{"compound": "Ga2PSb", "space_group": "C2/m", "method": "PBEsol", "lowest ω_opt(Γ) (< 0 if imaginary) [cm⁻¹]": 69.57}
{"compound": "Cs2PdS2", "space_group": "Immm", "method": "PBEsol", "lowest ω_opt(Γ) (< 0 if imaginary) [cm⁻¹]": 46.79, "mean electronic dielectric constant ε∞": 6.165, "isotropically averaged refractive index n(λ → ∞)": 2.483}
{"compound": "Cd3ZnSe3Te", "space_group": "Pm", "method": "HSE06", "lowest ω_opt(Γ) (< 0 if imaginary) [cm⁻¹]": 37.15}
{"compound": "Ta2W", "space_group": "C2/m", "method": "r²SCAN", "lowest ω_opt(Γ) (< 0 if imaginary) [cm⁻¹]": 117.3}
{"compound": "Sn4PbSe5", "space_group": "I4/m", "system": "at 4 GPa", "method": "LDA", "lowest ω_opt(Γ) (< 0 if imaginary) [cm⁻¹]": 47.99}
{"compound": "AgNi2AlO4", "space_group": "I-42m", "method": "PET-OMat-S (machine-learned potential)", "lowest ω_opt(Γ) (< 0 if imaginary) [cm⁻¹]": 69.89}
{"compound": "Zn2SnGeP4", "space_group": "I-4", "method": "r2SCAN+D3(BJ)", "lowest ω_opt(Γ) (< 0 if imaginary) [cm⁻¹]": 92.11, "mean electronic dielectric constant ε∞": 10.48, "isotropically averaged refractive index n(λ → ∞)": 3.237}
{"compound": "MgTlO6I", "space_group": "P312", "method": "HSE06", "lowest ω_opt(Γ) (< 0 if imaginary) [cm⁻¹]": 106.0}
{"compound": "Ti3W2", "space_group": "R-3m", "method": "PBEsol", "lowest ω_opt(Γ) (< 0 if imaginary) [cm⁻¹]": 116.7}
{"compound": "Hf2InB2", "space_group": "Cmmm", "method": "PBEsol", "lowest ω_opt(Γ) (< 0 if imaginary) [cm⁻¹]": 106.0}
{"compound": "HfNbMo3", "space_group": "R3m", "method": "HSE06", "lowest ω_opt(Γ) (< 0 if imaginary) [cm⁻¹]": 156.8}
{"compound": "MoPtAl2", "space_group": "P4/mmm", "method": "rev-vdW-DF2", "lowest ω_opt(Γ) (< 0 if imaginary) [cm⁻¹]": 108.8}
{"compound": "ZrTiZn", "space_group": "P4/nmm", "method": "MACE-MPA-0 (machine-learned potential)", "lowest ω_opt(Γ) (< 0 if imaginary) [cm⁻¹]": 85.83}
{"compound": "D022 VNi3", "method": "HSE06", "lowest ω_opt(Γ) (< 0 if imaginary) [cm⁻¹]": 199.4}
{"compound": "CsCuS", "space_group": "Cmcm", "system": "uniaxial strain ∥ [010]: +2.4%, transverse dimensions constant", "method": "PBEsol", "lowest ω_opt(Γ) (< 0 if imaginary) [cm⁻¹]": 35.14, "mean electronic dielectric constant ε∞": 4.324, "isotropically averaged refractive index n(λ → ∞)": 2.079}
{"compound": "Cd6SnO8", "space_group": "Fm-3m", "method": "PET-OMAD-S (machine-learned potential)", "lowest ω_opt(Γ) (< 0 if imaginary) [cm⁻¹]": 64.08, "average κL at room temperature [W/mK]": 3.705, "mean κ_lat of the monoisotopic crystal at room temperature [W/mK]": 3.727}
{"compound": "Pb2AlTaO6", "space_group": "Fm-3m", "system": "pressurized to 3 GPa", "method": "SevenNet-0 (machine-learned potential)", "lowest ω_opt(Γ) (< 0 if imaginary) [cm⁻¹]": -29.61}
{"compound": "InGaAl4N6", "space_group": "P3m1", "method": "r²SCAN", "lowest ω_opt(Γ) (< 0 if imaginary) [cm⁻¹]": 72.06, "average κL at room temperature [W/mK]": 98.42, "κph(300 K) perpendicular to the c axis [W/mK]": 128.4, "mean κ_lat of the monoisotopic crystal at room temperature [W/mK]": 100.8}
{"compound": "In2Ga3Sb5", "space_group": "R3m", "method": "PET-OMAD-S (machine-learned potential)", "lowest ω_opt(Γ) (< 0 if imaginary) [cm⁻¹]": 26.94, "average κL at room temperature [W/mK]": 8.010, "κph(300 K) perpendicular to the c axis [W/mK]": 8.853, "mean κ_lat of the monoisotopic crystal at room temperature [W/mK]": 8.079}
{"compound": "Ga4BP5", "space_group": "I-4", "method": "GFN1-xTB (tight binding)", "lowest ω_opt(Γ) (< 0 if imaginary) [cm⁻¹]": 99.35}
{"compound": "Ta2SiGe3", "space_group": "P3m1", "method": "PET-MAD-S 1.6 (machine-learned potential)", "remark": "doubtful: it relaxed to a cell whose proportions differ from the given one's by over 8%", "lowest ω_opt(Γ) (< 0 if imaginary) [cm⁻¹]": -51.96}
{"compound": "CeCuGe", "space_group": "P6_3/mmc", "system": "(0001) biaxial strain, ε = +1.6%", "method": "PET-OMat-S (machine-learned potential)", "lowest ω_opt(Γ) (< 0 if imaginary) [cm⁻¹]": 47.62}
{"compound": "RuPtGa2", "space_group": "P4/mmm", "method": "PET-MAD-S 1.6 (machine-learned potential)", "lowest ω_opt(Γ) (< 0 if imaginary) [cm⁻¹]": 111.0}
{"compound": "rutile ruthenium dioxide", "system": "(001) biaxial strain, ε = -2.25%", "method": "HSE06", "lowest ω_opt(Γ) (< 0 if imaginary) [cm⁻¹]": 191.4}
{"compound": "In2Al3N5", "space_group": "R3m", "system": "pressurized to 5 GPa", "method": "r²SCAN", "lowest ω_opt(Γ) (< 0 if imaginary) [cm⁻¹]": 61.46, "mean electronic dielectric constant ε∞": 5.308, "isotropically averaged refractive index n(λ → ∞)": 2.304}
{"compound": "BaMgAlSn2", "space_group": "I-4m2", "system": "+0.75% shear strain between [001] and [100]", "method": "HSE06", "lowest ω_opt(Γ) (< 0 if imaginary) [cm⁻¹]": 41.57}
{"compound": "palladium diselenide (PdSe2)", "space_group": "Pa-3", "method": "PBEsol", "lowest ω_opt(Γ) (< 0 if imaginary) [cm⁻¹]": 63.07}
{"compound": "K3ClBr2", "space_group": "P-3m1", "method": "PBEsol", "lowest ω_opt(Γ) (< 0 if imaginary) [cm⁻¹]": 56.40}
{"compound": "InPOTeSe2", "space_group": "P1", "method": "HSE06", "lowest ω_opt(Γ) (< 0 if imaginary) [cm⁻¹]": 36.93}
{"compound": "Sc3AgGa2", "space_group": "P4/mmm", "method": "PET-OMAD-S (machine-learned potential)", "lowest ω_opt(Γ) (< 0 if imaginary) [cm⁻¹]": 88.74}
{"compound": "InGaSb2", "space_group": "R3m", "method": "r²SCAN", "lowest ω_opt(Γ) (< 0 if imaginary) [cm⁻¹]": 30.73}
{"compound": "LaHf2Ni", "space_group": "P4/mmm", "method": "r²SCAN", "lowest ω_opt(Γ) (< 0 if imaginary) [cm⁻¹]": 42.11}